First-principles data

At the PET-MAD-S 1.6 (machine-learned potential) level, stannite SnCdAg₂S₄ shows a formation energy of -0.5 eV/atom. When SnCdAg2S4 (phase not stated) is measured, the formation enthalpy is -383.3 kJ/mol (298 K). At the r2SCAN+rVV10 level, SnWSSe₃ (Pmn2₁, #31) shows a formation energy of -0.3 eV/atom. At the revTPSS level, Sn₅S₂Se₂Te (R3m, #160) (remark: doubtful: it includes the strain energy of another functional's geometry) shows a formation energy of -0.4 eV/atom. At the DFT-PBEsol level, Mg2PtZn (P63/mmc) shows a formation energy of -0.5 eV/atom.